Calculated properties

| Compound | Symmetry | Functional | CBM effective mass [mₑ] |
|---|---|---|---|
| CaFeAs2O6 | R3, No. 146 | r²SCAN | 1.89 |